First-principles data

Nb₂MoCN₂ (P3m1)
functional: WC
DOS within ~0.4 eV of EF: 0.233 states/eV per atom

ordered Cd₀.₁₂₅Hg₀.₂₅Zn₀.₆₂₅S (P3m1), point defect Sb_S (site 5 of 8), 1 in 24
functional: r²SCAN
ΔE_sub: 3.11 eV

PtPd₃Cu₃ (R3̄)
functional: SevenNet-l3i5 (machine-learned potential)
average volume per atom: 13.9 A^3/atom

Ba₂PdPH (P2₁/m)
functional: mTASK
me*: 0.76 m₀

In₂Al₂BAs₅ (Cm)
functional: TASK
calculated Eg: 1.02 eV

CaIn5O8 (F-43m), Sn substituting for In (4-fold site), 1 in 20
functional: r²SCAN
remark: doubtful
ΔE_sub: 0.56 eV

AuCuAg2 (P4/mmm)
functional: HSE06
remark: doubtful: the cell and its end members may not have kept one structure
mixing enthalpy with respect to Pm3̄m AuCu₃ and Pm3̄m AuAg₃: 44.51 meV per atom

Yb₅Ag₃ (Fmmm), point defect Ca_Yb (9-fold site), 1 in 20
functional: SOGGA11
DOS within ~0.4 eV of EF: 0.592 states/eV per atom

Pt₃TeSSe₄ (P3m1), point defect Bi_Se (site 4 of 4), 1 in 16
functional: PET-OMat-S (machine-learned potential)
remark: doubtful: it includes the strain energy of another functional's geometry
ΔE_sub: 0.27 eV

Ti₂NiAu (P4mm)
functional: HSE06
DOS within ~0.4 eV of EF: 0.501 states/eV per atom

Ca6AuAg (I4/mmm), (100) surface, 7.8 Å film
functional: optB88-vdW
WF: 2.93 eV

Y₆In₂NO (Fm3̄m), point defect S_N, 25% S
functional: HISS
DOS within ~0.4 eV of EF: 0.435 states/eV per atom